First-principles data

When N on O's site in amorphous InGaZnO4 of low density (4.75 g/cm³) (at an O site originally bonded to In at 2.11 Å, In at 2.14 Å, In at 2.26 Å, Fermi level at the conduction band minimum, against ½N2 and ½O2) is calculated with HSE06 (remark: a learned potential made the glass; not checked against measurements, and a related check on crystals missed; a single hole may be bound too weakly; one site in one model), the defect formation energy, q = 0 is 4.51 eV. We ran LDA on P21/c Hf₀.₅Zr₀.₅O₂ with 6.25% of the cations replaced by Cd, charge-balanced by O vacancies at 3.12% site concentration (stress-free, one quasi-random Hf15Zr15Cd2O62 cell) (remark: not checked against measurements) and found that its tr(ε∞)/3 is 5.08. When a two-atom system of uncharged K and Br in free space (lowest electronic state found, head-on collision, by centre-of-mass energy) is calculated with scalar-relativistic r2SCAN (remark: not checked against measurements), the classical turning point at 1000 eV is 0.536 Å and the classical turning point at 3000 eV is 0.3647 Å. We ran r2SCAN+rVV10//rev-vdW-DF2 on MoO₂(NH₃)Cl₂* dissociation to MoO₂(NH₃)Cl* and Cl* on the Mo/N termination of β-Mo₂N(001) (remark: the same calculation in rev-vdW-DF2 missed its lab check) and found that its reaction barrier measured from the adsorbed reactant is 0.37 eV. When the (Al_Zn–V_Zn) defect complex in wurtzite zinc(II) oxide (P6₃mc, No. 186) (charge +1, spin 1, about Cs symmetry, nucleus: O with 4 Zn at 1.95 to 1.98 Å, 3.03 Å from the atom with the most spin, mean of 2 alike) is calculated with r2SCAN on HSE06 geometries, the nuclear quadrupole coupling constant of ¹⁷O is -0.68 MHz and the spin density integrated over the atom's Voronoi cell is 0.041 electrons. When the reaction HfI4 → HfI4* (between the inhibitors) at a full inhibitor layer of ethanol (bound by EtOH → C2H5O* + ½ H2; 5.7 per nm²), less one molecule per cell, on Ru(0001) (clean surface) (1.57 nm² cell, gas at 10 Pa) is calculated with transition-state theory on optB88-vdW//r2SCAN+rVV10 (remark: not checked against measurements; from a constrained structure, not a true saddle; the inhibitors move aside, over an unknown barrier; the top may be a constrained point on the way into the layer; with estimated vibrations), the activation energy of the reaction from the adsorbed state, from the local Arrhenius slope at 250 °C is 0.00 eV, the base-10 logarithm of the unimolecular rate constant from the adsorbed state in s⁻¹ at 250 °C is 12.0, the log10 of the back-reaction rate constant in s⁻¹ at 250 °C is -10.1 and the log10 γ (γ = reaction probability per collision) at 250 °C is -1.0. When an O atom (bonded to 1 In and 2 Ga at 1.82 to 2.14 Å) in amorphous In-Ga-Zn oxide (In:Ga:Zn = 1:4:1) (defect-free, quenched sample 1) is calculated with r2SCAN with semicore states (remark: such values missed their lab check; a learned potential made the glass), the C_Q(¹⁷O) is 5.60 MHz. We ran r2SCAN-D4//ωB97X-D3(BJ) on the gas-phase dissociation AlH(iPr) → AlH + iPr (remark: not checked against measurements) and found that its bond cleavage energy at 0 K is 1.61 eV. We ran ωB97M-V//ωB97X-D3(BJ) on the gas-phase dissociation RuCp(allyl)(CO)⁻ (rearranged) → Ru(allyl)(CO)⁻ + Cp (remark: not checked against measurements; a ground state's spin is unsure; the ion is at best metastable) and found that its 0 K dissociation energy is 3.35 eV. We ran r2SCAN on r2SCAN+rVV10 geometries on a C atom (bonded to 3 H and N; one of 8 alike) of intact adsorbed Zr(NMe2)4 on bare RuAl (110) substrate (coverage 1.00 per nm²) and found that its ground-state q_Bader(C) is 0.29 e, its atoms-in-molecules (AIM) charge on C with the core vacancy present and its charge counted is -0.81 e, its ΔN_Bader of the adsorbate (core-hole state minus ground state, overestimates charge transfer) is 0.56 and its spread of the C 1s initial-state shifts across like atoms (highest minus lowest) is 0.80 eV. We ran r2SCAN+rVV10//rev-vdW-DF2 on BH₂OC(CH₃)(CHC(CH₃)(O))/Rh(211) (remark: the same calculation in rev-vdW-DF2 missed its lab check; some starts fell apart, so it may be short-lived; the slab's lower magnetic state isn't used) and found that its surface binding energy of the adsorbate, Eb (negative if bound) is -3.22 eV and its formation energy referenced to gas-phase BH₃, H₂O, CH₄ and H₂ is 1.04 eV. When gaseous SnCl3I (name: trichloroiodotin) is calculated with ωB97M-V without VV10//ωB97X-D3(BJ) (remark: not checked against measurements), the static electronic polarizability (αxx + αyy + αzz)/3 is 17.0 Å³. We ran harmonic transition-state theory on optB88-vdW//rev-vdW-DF2 on the reaction Ti(NH2)Cl4* → Ti(HCl)(NH)Cl3* on N/Ti-terminated TiN(100) (remark: the same calculation in rev-vdW-DF2 missed its lab check on barriers) and found that its log10 k_fwd (s⁻¹) at 200 °C is 0.5, its log10 k_fwd (s⁻¹) at 300 °C is 2.9, its log10 k_fwd (s⁻¹) at 400 °C is 4.6 and its 300 °C reverse rate constant, log10(k/s⁻¹) is 11.7. We ran HSE06 on interstitial Ga in wurtzite GaN (P63mc) (net spin 0 μB at charge +3 and 1 μB at charge +2) (remark: such values missed their lab check) and found that its Franck–Condon shift dFC in charge state +3, from the geometry of charge state +2 is 0.79 eV, its HR factor, q = +3, starting at the q = +2 geometry is 27, its ħΩ (charge +3, +3/+2 configuration coordinate) is 26 meV, its ħΩ (charge +2, +3/+2 configuration coordinate) is 28 meV and its PL FWHM (0 K, hole capture, initial charge +2) is 0.39 eV. We ran PBE0-D3(BJ) on gaseous Mn(mmp)2 (mmp: 1-methoxy-2-methyl-2-propoxo) and found that its d_min(Mn-O), central atom to ligand is 1.894 Å, its maximum Mn-O distance between the central atom and its ligands is 2.281 Å, its IAO atomic charge at the Mn center is 1.32 e and its net atomic charge of the central manganese atom by Bader partitioning is 1.46 e. When gaseous SiMe (name: methylsilicon) is calculated with ωB97M-V//ωB97X-D3(BJ), the Si 3p contribution to the orbital occupied by the extra electron at the optimized anion geometry is 96 % and the r_rms of the extra electron's orbital in the relaxed anion is 2.0 Å. When TiCl4 adsorbed on bare β-Ga2O3(010) (coverage 0.73 per nm², intact) is calculated with r2SCAN+rVV10 (remark: partly dissociated, with a bond stretched by over 18%; the surface is metastable, as it has a lower form; a bond of the surface opens), the shortest Cl(adsorbate)-Ga(surface) bond length is 2.25 Å, the shortest Ti(adsorbate)-O(surface) bond length is 1.93 Å and the largest change in d(Ti–Cl) from the free to the adsorbed molecule is 0.502 Å. We ran scalar-relativistic CCSD(T) on a two-atom system of uncharged Cr and As in free space (lowest electronic state found, relative to the separate atoms) (remark: not checked against measurements) and found that its interatomic potential at 0.4 Å is 2610.2 eV, its interatomic potential at 0.45 Å is 1807.1 eV, its interatomic potential at 0.5 Å is 1287.5 eV, its interatomic potential at 0.6 Å is 711.8 eV, its interatomic potential at 0.7 Å is 429.1 eV and its interatomic potential at 0.8 Å is 268.3 eV. When the S_O defect in monoclinic hafnia (P2₁/c, No. 14) (threefold O site, neutral, S relaxed off the site) is calculated with r²SCAN, the off-center displacement of S is 0.69 Å. We ran r²SCAN on monoclinic (P21/c) HfO2 with Al on 12.5% of the cation sites, Ce on 6.25% of the cation sites and compensating vacancies on 3.12% of the O sites (stress-free, one quasi-random Hf26Al4Ce2O62 cell) (remark: not checked against measurements) and found that its minimum pseudocubic lattice parameter is 5.100 Å, its intermediate-length cell edge in the pseudocubic setting is 5.130 Å and its longest cell edge in the pseudocubic setting is 5.302 Å. When the gas-phase reaction GaMe2(OSiH3) → GaMe(OSiH3) + Me is calculated with a collision-limit estimate on CCSD(T)//PBE0-D3(BJ) (remark: not checked against measurements), the maximum possible log10 k∞ at 200 °C, k∞ in s⁻¹ is -17.1, the maximum possible log10 k∞ at 300 °C, k∞ in s⁻¹ is -11.0 and the maximum possible log10 k∞ at 400 °C, k∞ in s⁻¹ is -6.7. We ran r2SCAN + a Boltzmann size-effect model on Be₂Nb₃ (P4/mbm, No. 127) ((001) top surface, current in that plane and perpendicular to [100], single crystal with fully diffuse surfaces) (remark: not checked against measurements; its bulk resistivity comes from a calculation that missed its lab check) and found that its ρ(295 K) of a square wire, w = h = 5 nm is 72.0 uOhm cm, its ρ(295 K) of a square wire, w = h = 10 nm is 59.4 uOhm cm and its ρ(295 K) of a square wire, w = h = 20 nm is 53.4 uOhm cm. We ran DD-PBE0 on interstitial F in amorphous In-Zn oxide (In:Zn = 2:1) (at a site where it rests at charge -1 as a fluoride ion, with F bonded to In at 2.08 Å, In at 2.10 Å, Fermi level at the conduction band minimum, against ½F2) (remark: a learned potential made the glass; not checked against measurements; one site in one model) and found that its defect formation energy, q = -1 is -2.85 eV. When the Cu_Ge defect in α-germanium monoselenide is calculated with r2SCAN+rVV10, the d_min(Cu–Se), q = -1 is 2.30 Å and the off-centre displacement of the Cu atom at charge -1 is 1.01 Å.